Simulation summary

Task: estimate the binary-encounter-Bethe (BEB) theory on G0W0 levels//ωB97X-D3(BJ) result for gaseous InCl(NH3) (name: amminechloroindium) (remark: not checked against measurements).
Answer: total electron-impact ionization cross section at 70 eV 11.9 Å², total electron-impact ionization cross section at 100 eV 11.5 Å², total electron-impact ionization cross section at 200 eV 9.12 Å², total electron-impact ionization cross section at 500 eV 5.44 Å² and total electron-impact ionization cross section at 1000 eV 3.34 Å²

Task: estimate the optB86b-vdW result for AP-bilayer InS of the GaSe type in AbbA CbbC stacking (stacking written from the bottom layer up, anion sites capitalized) (remark: not checked against measurements).
Answer: valence band maximum relative to the vacuum above -6.273 eV and conduction band minimum relative to the vacuum above -4.928 eV

Q: What does HSE06 on r²SCAN geometries give for BP (F-43m) with Be on 6.25% of the B sites (2.7×10²¹ cm⁻³) (periodic array of neutral dopants, at the undoped r2SCAN lattice, no spin-orbit coupling) (remark: this method missed its lab check)?
A: The optical effective mass (undoped host with as many holes in rigid bands) is 0.442 m_e and the unscreened plasma energy (undoped host with as many holes in rigid bands) is 2.89 eV.

Task: estimate the HSE06 result for an adatom of Fe on free-standing monolayer 2H-MoTe2 (remark: the same atoms are lower as another defect; such values missed their lab check).
Answer: transition level above valence band (+1/0) 0.91 eV, transition level below conduction band (+1/0) 0.66 eV and transition level relative to the vacuum level (+1/0) -4.31 eV

Q: What does harmonic transition-state theory on r²SCAN+rVV10//rev-vdW-DF2 give for the reaction TiF4* + SiCl3* → TiF3* + SiCl3F* on Si/Ti-terminated Ti5Si3(0001) (remark: the same calculation in rev-vdW-DF2 missed its lab check on barriers; run without spin, with rev-vdW-DF2's change with spin added; the program warned about an electronic state; the barrier may be too low, as DFT didn't follow the whole path; a much lower path may exist)?
A: The log10 of the forward rate constant in s⁻¹ (200 °C, per site at unit coverages) is -4.0, the log10 of the forward rate constant in s⁻¹ (300 °C, per site at unit coverages) is -1.0, the log10 of the forward rate constant in s⁻¹ (400 °C, per site at unit coverages) is 1.2 and the log10 of the backward rate constant in s⁻¹ (300 °C, per site at unit coverages) is 3.0.

Q: What does r2SCAN give for a Ga atom (bonded to 4 O; 3.73 Å from the defect) at an O vacancy with one H 2.0 Å away (charge -1; as H on metal; the missing O was bonded to 3 Ga; the metals nearest to the vacant site are Ga at 1.2 Å, Ga at 1.5 Å, Ga at 2.9 Å, Ga at 3.3 Å and Ga at 3.5 Å) in a-GaZnO (Ga:Zn = 5:1) (remark: such values missed their lab check; a learned potential made the glass; metals trap two of the electrons; includes a lasting rearrangement of the glass; the sign means little, as η is near 1)?
A: The quadrupole coupling C_Q of ⁷¹Ga is -8.2 MHz and the field-gradient asymmetry η is 0.95.

Q: What does r²SCAN+rVV10 give for the band of the Hf-O stretch of O bonded to Hf and three Zr (mixed with the Zr-O stretch of O bonded to Hf and three Zr; Zr-O stretch of O bonded to Hf and Zr; one mode per cell) at the reacting site before the step O-H* + O-HfCl3* → (O)2HfCl2* + HCl (earlier: HfCl4 binds at O-H and loses Cl as HCl) on hydroxylated ($\bar{1}$11)-oriented monoclinic ZrO$_{2}$ surface with 4.5 × 10¹⁴ bridging OH/cm² (A$_{cell}$ = 1.3 nm²)?
A: The mean length of the stretching bonds is 2.097 Å and the Cartesian force constant between the bond's two atoms (along the bond) is 6.2 eV/Å².

Task: estimate the r2SCAN result for an O atom (bonded to 2 In, 1 Ga and 1 Zn; 2.98 Å from the defect) at an O vacancy holding one H (charge +1; as H on metal; the missing O was bonded to 3 In and 1 Ga; nearest metals Ga at 1.9 Å, In at 2.3 Å, In at 2.5 Å, In at 2.8 Å and In at 3.5 Å) in a-InGaZnO (In:Ga:Zn = 10:1:1) (remark: not checked against measurements; a learned potential made the glass; without the cell's charged background, about 0.2 eV higher per unit of positive charge; with the core hole its sign may differ).
Answer: initial-state O 1s binding-energy shift (relative to its element's mean in the defect-free film) 0.77 eV and initial-state O 1s binding-energy shift (relative to the same atom without the defect) 0.10 eV

Task: estimate the r²SCAN+rVV10 result for H$_{2}$/a-HfO$_{2}$ (6.7 F nm⁻²) (adsorbed as the whole molecule, 0.84 per square nanometre) (remark: not checked against measurements; one small patch, and a learned potential made the glass; the surface is metastable, as it has a lower form).
Answer: adsorption energy (negative if bound) -0.21 eV

Q: What does RPBE//rev-vdW-DF2 give for Si$_{2}$H$_{6}$(ads) → SiH$_{3}$SiH$_{2}$(ads) + H(ads) on NbSi$_{2}$(10$\bar{1}$2) (Si termination, Br precoverage 6.5 nm⁻²) (lateral cell area: 1.53 nm²) (remark: not checked against measurements; the surface itself rearranges; an adsorbed state may be short-lived; the layer rearranges into a higher form than its reference, and a lower one may exist)?
A: The reaction energy (each species adsorbed separately) is 0.25 eV.

Task: estimate the binary-encounter-Bethe (BEB) theory on G0W0 levels//ωB97X-D3(BJ) result for gaseous ZrCl3 (name: zirconium trichloride) (remark: not checked against measurements).
Answer: electron-impact ionization rate coefficient (Maxwellian electrons, kT = 2 eV) 4.1e-16 m³/s, electron-impact ionization rate coefficient (Maxwellian electrons, kT = 3 eV) 3.3e-15 m³/s, electron-impact ionization rate coefficient (Maxwellian electrons, kT = 5 eV) 2.2e-14 m³/s and electron-impact ionization rate coefficient (Maxwellian electrons, kT = 10 eV) 1.1e-13 m³/s

Task: estimate the B2GP-PLYP-D3(BJ)//ωB97X-D3(BJ) result for the gas-phase ion-pair formation e⁻ + RhCp(vtms) → RhCp⁻ + SiMe3(vinyl)⁺ + e⁻ (vtms: vinyltrimethylsilane) (remark: not checked against measurements).
Answer: thermochemical threshold energy at 0 K 11.22 eV

Task: estimate the r2SCAN result for near-interface O vacancy in SiO$_{2}$/Si(001) (1.3 Å into the amorphous SiO2 from interface 1, total charge 0, reaction: Si-Si + HF → Si-F + H-Si) (remark: one path at one site in one model; not checked against measurements).
Answer: forward barrier 1.45 eV, reverse barrier 2.95 eV and reaction energy (final less initial state) -1.50 eV

Task: estimate the r2SCAN result for Be on Sc's site in cubic Sc2O3 (Ia-3) (on the 24d site with 6 O neighbours at a mean 2.12 Å).
Answer: Bader charge of the Be atom (defect charge +3) 1.76 e, Bader charge of the Be atom (defect charge +2) 1.76 e, Bader charge of the Be atom (defect charge +1) 1.77 e and Bader charge of the Be atom (defect charge -1) 1.76 e

Q: What does r2SCAN give for an O atom (bonded to 1 In and 2 Ga; 2.78 Å from the defect) at interstitial H (charge +1; as a hydroxyl; nearest metals In at 2.6 Å, Ga at 2.7 Å, In at 2.7 Å, In at 2.9 Å and In at 3.0 Å) in a-InGaZnO (In:Ga:Zn = 3:1:1) (remark: such values missed their lab check; a learned potential made the glass)?
A: The quadrupole coupling C_Q of ¹⁷O is 2.94 MHz and the field-gradient asymmetry η is 0.33.

Task: estimate the rev-vdW-DF2 result for the band of the twist of CH2 bonded to C and N (mixed with the wag of CH2 bonded to two C; the higher in wavenumber of 2 such; one mode per cell) at the reacting site after the step O-H* + SiMe3(NC4H8) → O-SiMe2(NC4H8)* + CH4 on α-cristobalite SiO2(101) with 4.9 single silanols per nm² (1.6 nm² cell) (remark: such values missed their lab check in r2SCAN+rVV10; the product may have lower forms).
Answer: harmonic wavenumber 1284 cm-1